First-principles data

crystal	symmetry	case	theory	remark	result
TiCl$_3$I + HI → TiCl$_2$I$_2$ + HCl (gas-phase protonolysis)	-	-	PBE0-D3(BJ)//ωB97X-D3(BJ)	the same calculation in ωB97M-V missed its lab check on transition metals' reaction enthalpies	reaction enthalpy at 298 K 7.4 kJ/mol
hafnium oxide (HfO$_2$)	-	struck Hf lattice atom, monoclinic baddeleyite, a < b < c, β = 99°, bonded to 7 O, 192-atom supercell at 0 K, recoil along [-0.6 -0.44 1], 25° from pointing at a bonded neighbour, impact parameter 0.9 Å to the O atom 2.0 Å ahead, single trajectory at 17.2 eV recoil energy	r2SCAN molecular dynamics	may be off, as a trajectory didn't conserve energy well	distance of the struck atom from its site (at 94.81 fs) 1.49 Å; distance of the struck atom from its site (at 139.81 fs) 1.07 Å; distance of the struck atom from its site (at 207.31 fs) 0.18 Å; distance of the struck atom from its site (at 308.55 fs) 0.25 Å; distance of the struck atom from its site (at 462.3 fs) 0.40 Å
monoclinic ZrO2	P21/c	Sr on Zr's site next to a vacancy of O, charge +1, spin 1/2, on the O site with 3 Zr at a mean 2.09 Å, about C1 symmetry, nucleus: Zr with 7 O at 2.04 to 2.19 Å, 2.17 Å from the atom with the most spin	PBEsol on HSE06 geometries	this charge is never the stable one; the isotropic part is numerically unsure by about 3 MHz; the isotropic part lacks core polarization	isotropic ⁹¹Zr hyperfine coupling a 9.82 MHz
amorphous Al2O3 with 7.2 OH per nm²	-	C atom (bonded to 3 H and Hf) of intact adsorbed Hf(MeCp)2Me(OMe), coverage 0.45 per nm²	r2SCAN on r2SCAN+rVV10 geometries	one small patch, and a learned potential made the glass; the surface is metastable, as it has a lower form; a bond of the surface opens	Bader charge of C (ground state) -0.46 e; Bader charge of C (with the core hole, counting its charge) -1.20 e; adsorbate's gain of Bader electrons with the core hole (which overstates the charge transfer) 0.08
layered hexagonal AlN co-doped with 8.33 cat% Ca and 8.33 cat% Hf, held flat	-	ε$_{xx}$ = ε$_{yy}$ = +3% referred to the wurtzite phase's (0001) plane, one SQS realization, Al$_{40}$Ca$_4$Hf$_4$N$_{48}$	PBEsol	not checked against measurements	lattice constant a 3.307 Å; lattice constant c 4.384 Å
Ti(CH3)2Cp2 adsorbed on Si-terminated C54-TiSi2(111) precovered with 5.5 I per nm²	-	1.82 nm² of surface per periodic cell	RPBE//rev-vdW-DF2	the same calculation in rev-vdW-DF2 missed its lab check on clean surfaces; the surface itself rearranges	adsorption energy (negative if bound) 0.43 eV; change in adsorption energy from the clean surface (positive if weaker) 0.06 eV
amorphous In-Ga-Zn oxide (In:Ga:Zn = 1:4:1)	-	Ga atom (with a share of the trapped electrons; neighbours O at 1.90, 1.95 and 1.97 Å; nearest metal Ga at 2.46 Å; 1.67 Å from the defect) at an O vacancy (charge 0; the missing O was bonded to 3 Ga; nearest metals Ga at 1.4 Å, Ga at 1.7 Å, Ga at 2.0 Å, Ga at 3.3 Å and Ga at 3.7 Å)	r2SCAN	not checked against measurements; a learned potential made the glass; includes a lasting rearrangement of the glass; with the core hole its sign may differ	initial-state Ga 1s binding-energy shift (relative to its element's mean in the defect-free film) 0.53 eV; initial-state Ga 1s binding-energy shift (relative to the same atom without the defect) 0.76 eV
wurtzite AlN	P6$_3$mc, hexagonal	defect pair of a substitutional B impurity at the Al site and a substitutional O impurity at the N site ($\mathrm{B_{Al}}$–$\mathrm{O_{N}}$), charge 0, spin 1/2, about Cs symmetry, nucleus: Al with 4 N at 1.88 to 1.93 Å and 1 B at 2.46 Å, 2.46 Å from the atom with the most spin, mean of 2 alike	DD-PBE0 on HSE06 geometries	the isotropic part lacks core polarization	isotropic ²⁷Al hyperfine coupling a -10.5 MHz; axial ²⁷Al hyperfine coupling b (A∥ = a + 2b) 5.76 MHz
GaF$_3$(01$\bar{1}$2), fivefold site	-	ligand transfer F* + BBr3 → Br* + BFBr2, which hands Br to a top Ga atom (originally bonded to 5 F), simulation cell with a 2.01 nm² cross-section parallel to the surface	RPBE//r2SCAN+rVV10	not checked against measurements	adsorption energy before reaction (negative if bound) 0.08 eV; reaction energy (from the separated reactants to the separated products) -0.56 eV; reaction energy (from the separated reactants to the adsorbed products, before desorption) 0.14 eV; desorption energy of the gaseous product -0.70 eV
F/TiN(100) at a coverage of 22.4 atoms/nm² on the initially bare surface	-	recoil ejection of TiF from the surface, whole TiF group kicked along the outward surface normal, 5 Ti–N bonds to the surface, group's Ti atom 1.77 Å below the topmost atom, 0.71 nm² cell, 0 K	PBEsol on r2SCAN geometries	not checked against measurements	frozen-atom removal energy (to take neutral TiF far away with every atom frozen) 10.59 eV
an extra Ca atom in amorphous Si2N2O	-	mean over cells' lowest sites	HSE06 on r2SCAN geometries	not checked against measurements; a learned potential made the glass; the guest binds to a flaw of the glass in some cells; a charge between them is left out, as it didn't stay on the guest	transition level above valence band (+2/0) 2.09 eV
the reactant complex of the gas-phase abstraction Al(CH3CH(CH3)O)(CH3)2 + F → Al(CH3C(CH3)O)(CH3)2 + HF	-	doublet	ωB97M-V//ωB97X-D3(BJ)	not checked against measurements	enthalpy at 298 K relative to the separated reactants -339.4 kJ/mol